Calculated properties

RPBE predicts that H diffusion along the (21-31) twin boundary in hcp Ru (remark: the same calculation in r2SCAN missed its lab check) has an energy of substitutional H above the most favourable H configuration there of 1.23 eV and an energy of the H interstitial relative to the lowest-energy H configuration there of 0.00 eV.

PBEsol gives H diffusion along the Σ5 (001) twist grain boundary in bcc Mo (remark: the same calculation in r2SCAN missed its lab check) an energy of substitutional H above the most favourable H configuration there of 1.58 eV and an energy of the H interstitial relative to the lowest-energy H configuration there of 0.00 eV.

r2SCAN gives H diffusion along the coincidence interface of Ir(111) with O-terminated α-quartz SiO₂(0001) (near-coincidence 13:4 cell, rotated through 13.9°, SiO₂ layer under -0.4% and -0.4% in-plane strain) (remark: this method missed its lab check; an idealized interface) an energy of substitutional H above the most favourable H configuration there of 1.20 eV and an energy of the H interstitial relative to the lowest-energy H configuration there of 0.00 eV.

RPBE predicts that H diffusion along the coincidence interface of Cu(111) with Ti(0001) (heterointerface cell of 4:3 surface cells at 30°, Ti lattice strained to fit by -0.6% and -0.6%) (remark: the same calculation in r2SCAN missed its lab check; an idealized interface) has an energy of substitutional H above the most favourable H configuration there of 0.79 eV.